Calculated properties

zinc-blende NbN; r2SCAN+SOC (remark: doubtful: it includes the strain energy of another functional's geometry); total energy with respect to the WC structure type 468.6 meV/atom